Q: What does r2SCAN give for SrCu2O2 (I41/amd)?
A: The energy above the convex hull is 29 meV per atom, the atomization energy per atom is 4.58 eV per atom and the density is 5.61 g/cm3.
In the lab, it shows a density of 5.51 g/cm³ (single crystal, direct density measurement).

Q: What does r2SCAN give for orthorhombic TaSbO4 (Pnna, No. 52)?
A: The energy above the convex hull is 0.0 meV per atom, the atomization energy per atom is 6.07 eV per atom, the density is 7.42 g/cm3 and the SOC-corrected formation energy is -2.413 eV per atom.
When TaSbO4 (stibiotantalite, Pna21) is measured, the density is 7.5 g/cm³.

Task: estimate the r2SCAN result for iron pyrite (FeS2).
Answer: energy above the convex hull 11 meV per atom, atomization energy per atom 4.03 eV per atom and density 5.05 g/cm3
As measured, it has a cohesive energy of 1152.1 kJ/mol (298.15 K, atomisation enthalpy at 298 K) and a density of 5.02 g/cm³ (pyrite).

Task: estimate the r2SCAN result for tetragonal La2Hf2O5Se2 (I4/mmm, No. 139).
Answer: energy above the convex hull 15 meV per atom, atomization energy per atom 6.99 eV per atom, density 7.09 g/cm3 and SOC-corrected formation energy -3.363 eV per atom

Q: What does r²SCAN+U give for monoclinic TiV2O6 (Cm, No. 8)?
A: The energy above the convex hull is 91 meV per atom and the density is 4.15 g/cm3.

Task: estimate the r2SCAN result for hexagonal Ba5Ta2O9Cl2 (P63/mmc, No. 194).
Answer: energy above the convex hull 0.0 meV per atom, atomization energy per atom 6.22 eV per atom, density 5.45 g/cm3 and SOC-corrected formation energy -3.204 eV per atom

Q: What does r2SCAN give for triclinic Sc2S3 (scandium(III) sulfide) (P-1, No. 2)?
A: The energy above the convex hull is 12 meV per atom, the atomization energy per atom is 5.57 eV per atom and the density is 2.88 g/cm3.
Measurements on Sc2S3 (Fddd) find a cohesive energy of 5.71 eV per atom (heats of formation) and a density of 2.91 g/cm³.

Task: estimate the r2SCAN result for hexagonal BaCeN2 (P63/mmc, No. 194).
Answer: energy above the convex hull 0.0 meV per atom, atomization energy per atom 5.17 eV per atom and density 6.88 g/cm3